| Compound | Space group | Functional | Result |
|---|---|---|---|
| Ta3V | Cmcm | r2SCAN | resistivity–mean free path product along the worst axis 11.9 ×10⁻¹⁶ Ω m² |
| Mg2ZrRh | I4/mmm | r2SCAN | resistivity–mean free path product along the worst axis 20.3 ×10⁻¹⁶ Ω m² |
| Rb2TeS2 | Cmc21 | r2SCAN+rVV10 shifted to the HSE06 gap | refractive index in the long-wavelength limit 2.28; high-frequency relative permittivity 5.18; RI at 589 nm 2.66; double refraction at long wavelengths 0.558; optical anisotropy Δn (589 nm) 1.000; direct optical absorption onset E_onset at 1 μm⁻¹ 2.03 eV |
| Mg8NiPt2 | Immm | r2SCAN | real relative permittivity (n² − k²) at 633 nm -9.8; imaginary dielectric function ε2(633 nm) 15 |